PBEsol predicts that a (11-20)-oriented hexagonal PtLaAs surface in P-6m2 (6.5 Å slab) has a work function of 3.68 eV.

PET-MAD-S 1.6 (machine-learned potential) gives a neutral S-site vacancy (next to 2 Hf and 1 Mo) in monoclinic MoHf2SnS8 in C2/m (24-site supercell, all Δμ = 0 relative to the elemental phases) a defect formation energy of 2.15 eV.

r2SCAN gives hexagonal In3Rh2La3 in P-62m a bulk modulus of 71 GPa.

WC gives P replacing N in orthorhombic FeTi3N in Cmcm (1 of 6 replaced) (remark: doubtful: it includes the strain energy of another functional's geometry) a substitution energy of 3.50 eV.